1. V_O–2Cl complex near the interface of a-HfO2 on a-In2O3, 0.6 Å into the amorphous In2O3 from interface 1: TASK (remark: one site in one model; the glass itself may hold the carrier; includes a wider rearrangement of the stack; the same calculation in HSE06 missed its lab check) trap energy E_T − E_V for the +2/0 transition, with respect to the a-In2O3 valence band 0.28 eV